First-principles data

When the etch step HBr(g) → Br (on 1 Al) + H (on 1 O), with the surface's O-Al and O-Al parted (HBr splitting its H-Br bond, starting over Al and O) on a-Al2O3 (7.2 F/nm²) (1.11 nm² slab model) is calculated with r2SCAN+rVV10 (remark: not checked against measurements; one patch of a glass that a learned potential made; the surface is metastable, as it has a lower form), the adsorption energy E_ads before reaction (negative = exothermic) is -0.64 eV.
We ran r2SCAN+rVV10 on the reaction SiCl3* → SiCl2* + Cl* (further dissociation; following Si2Cl6 → SiCl3* + SiCl3*; the grafted Si is bonded to one Ge of the surface; SiCl3 = trichlorosilyl) on clean Ge(100)-p(2×2) with buckled dimers (lateral cell area of 1.28 nm²) and found that its Cl–Ge distance for the bond formed in the reaction, in the product is 2.20 Å and its Si–Ge distance for the bond formed in the reaction, in the product is 2.47 Å.
We ran HSE06 hybrid DFT on the arsenic vacancy near the interface between HfO2 and In-terminated InAs(001) (interface 1, upper (001) surface of InAs, cation-terminated, adjoining HfO2: site 8.1 Å within InAs, bonded to 4 In) (remark: one site in one model; one charge is only metastable; this method missed its lab check; includes rebonding) and found that its configuration coordinate displacement ΔQ for the +1/-1 transition is 22.8 amu^½ Å.
We ran r2SCAN meta-GGA on an O atom (bonded to 1 Ga and 2 Zn; 3.68 Å from the defect) at an O vacancy with one H 2.9 Å away (charge -1; as H on metal; the missing O was bonded to 4 Zn; the metals nearest to the vacant site are Zn at 1.1 Å, Zn at 1.6 Å, Zn at 2.2 Å, Zn at 3.2 Å and Zn at 3.3 Å) in amorphous 1:1:4 indium-gallium-zinc oxide (remark: not checked against measurements; a learned potential made the glass; metals trap two of the electrons, and in HSE06 such forms are almost never as stable as charge +1; includes a lasting rearrangement of the glass; without the cell's charged background, about 0.2 eV higher per unit of positive charge; with the core hole its sign may differ) and found that its initial-state contribution to the O 1s binding energy shift from the average over O atoms in the defect-free film is 0.39 eV and its initial-state oxygen 1s core-electron binding energy minus that of the same atom without the defect is 0.12 eV.
We ran r2SCAN meta-GGA on an O vacancy with added H near the interface of amorphous Al2O3 on amorphous In3GaZn2O8 (1.3 Å into the amorphous Al2O3 from interface 1) (remark: one site in one model; the defect moves or rebonds away from this site; a lower state of another sort isn't counted; a lower structure may be missing; the passivant doesn't stay bonded at the defect; includes a wider rearrangement of the stack; not checked against measurements) and found that its DFT reaction energy of passivation against H2 molecules, EF at mid-gap in amorphous In3GaZn2O8 (negative values exothermic) is -1.78 eV.
We ran PBEsol on r2SCAN+rVV10 geometries on an m-HfO2 (-111) slab in vacuum (P21/c, 6 cation layers) (In-doped in the first subsurface cation layer, 2 In on Hf sites and 1 oxygen vacancy per 44 Å², unpassivated) (remark: not checked against measurements; includes a move of the O vacancy to the surface) and found that its solution energy per In, taking up bixbyite In2O3 and giving off monoclinic HfO2 is 0.761 eV per In and its change in vacuum-level offset upon doping (face nearer the dopants minus far face) is -0.76 eV.
We ran optB88-vdW//rev-vdW-DF2 on the reaction RhCl(CO)2* → RhCl(CO)* + CO* on Si-terminated MnP-type RhSi(011) (axes b < a < c) precovered with 7.6 I per nm² (lateral cell area: 1.58 nm²) (remark: the same calculation in rev-vdW-DF2 missed its lab check on clean surfaces' barriers; the layer rearranges into a higher form than its reference, and a lower one may exist; it binds differently on the clean surface) and found that its transition-state destabilisation relative to the clean surface, both energies referenced to the gas (positive = less stable) is 2.98 eV.
When a short-circuited W(110)/ZrO2(001)/W(110) capacitor with a polar Pca2_1 film (8 cation planes thick, bcc W strained to fit the film, abrupt single-domain model, polarization counted from cubic fluorite, with 1/2 N added for each outermost cation at its top interface, at the top electrode) is calculated with LDA on r2SCAN+rVV10 geometries (remark: the same calculation in r2SCAN+rVV10 missed its lab check; includes any change in the interface's bonding), the change in electron Schottky barrier height on polarization reversal (P away from minus toward the electrode) is 0.01 eV.
We ran r2SCAN-D4//ωB97X-D3(BJ) on the gas-phase ion-pair formation e⁻ + VCpF → VCp⁺ + F⁻ + e⁻ (remark: not checked against measurements) and found that its Eth (thermochemical, 0 K) is 9.09 eV.
When the reaction YI3* → Y vacancy + YI3(g) at a top Y atom (originally bonded to 8 F) on YF3(010) (1.66 nm² cell) is calculated with rev-vdW-DF2//r2SCAN+rVV10 (remark: not checked against measurements), the etch product desorption energy is 5.26 eV.
When a short-circuited W(110)/Hf0.5Zr0.5O2(001)/W(110) capacitor with a polar Pca2_1 film (8 cation planes thick, ordered alloy, bcc W strained to fit the film, abrupt single-domain model, polarization counted from cubic fluorite, with Mg in place of all the outermost cations and 1 O removed for each outermost cation at its top interface, polarized away from the top interface) is calculated with LDA on r2SCAN+rVV10 geometries (remark: the same calculation in HSE06 missed its lab check; the film became distorted at an interface), the electron SBH at the interface on the tail side of the polarization vector is 2.28 eV, the electron Schottky barrier height with polarization pointing toward the interface is 1.59 eV, the p-type Schottky barrier with polarisation pointing away from the interface is 1.73 eV and the hole Schottky barrier height with polarization pointing toward the interface is 2.43 eV.
When Cu on the B site in cubic BN (total magnetic moment 3 μB for q = +1 and 2 μB for q = 0) is calculated with r2SCAN meta-GGA (remark: such barriers missed their lab check, and real ones can be far lower), the classical activation energy for hole capture at charge 0, from the CC diagram is 0.01 eV and the Marcus-theory energy barrier to hole capture, initial charge 0 is 0.01 eV.
When diffusion of subsurface Cl toward the Si-terminated NbSi2(10-12) surface (1.0 Cl/nm², subsurface (≤ 2.15 Å deep) → surface, most stable site of each) is calculated with rev-vdW-DF2 (remark: not checked against measurements; a host atom moved far off its site; metastable, as a structure with a displaced host atom lies over 1 eV lower; a lower route may have been missed; not the effective barrier, as the route passes a lower minimum that would trap the atom), the energy of the saddle point relative to the starting site, without zero-point energy is 0.17 eV.
We ran DFT-LDA on a parallel bilayer of WSi2N4 midway between AbBcBbA BcCaCcB and AbBcBbA CaAbAaC stacking (out-of-plane pressure of 8 GPa, stacking labeled bottom to top, anions in uppercase) (remark: not checked against measurements) and found that its energy (enthalpy) relative to AbBcBbA BcCaCcB stacking is 39.85 meV per unit cell and its perpendicular distance between facing atomic planes of neighbouring layers is 2.616 Å.
We ran rev-vdW-DF2 on an ordered monolayer of the thiol C8H18S (R-SH → RS* + ½ H2, R = octyl) on clean Nb(110) (coverage 4.34 molecules nm⁻², 1 per surface cell) (remark: this kind of calculation missed its lab check; such tilts were far too large) and found that its polar angle of the tail axis measured from the substrate normal is 38 deg.
When the intermediate minimum on the reaction profile for Si–O scission by H2PO4⁻ in the water-solvated SiO2 model cluster Si(OSiH3)3-OSiH3 (3 further explicit waters, etchant at 1 mol/L, associative path; at this point: adduct) is calculated with ωB97M-V/SMD//B3LYP-D4, the Wiberg bond index of the Si–O bond to the leaving group is 0.65, the IAO atomic charge at the Si centre is 1.85 e and the IAO atomic charge on the departing O atom is -1.00 e.